Simulation summary

PtSbSe (space group Pmn21)
functional: HSEsol
density of states within about 0.2 eV of the Fermi level: 0.433 states/eV per atom

Li2ThTl2S4 (space group C2/m), chlorine replacing sulfur (next to 1 Li), 1 in every 16 substituted
functional: HSE06
calculated widest gap near the Fermi level: 2.550 eV
calculated gap between filled and empty levels: 0.000 eV

Sr2IrAuIn4 (space group Amm2), neutral antisite indium on the gold sublattice, 32-atom simulation cell
functional: HSE06
density of states within about 0.4 eV of the Fermi level: 0.377 states/eV per atom

MoRh4Pt4 (space group I4/mmm), (100) facet, 4.1 Å thick layer
functional: HSE06
work function: 5.35 eV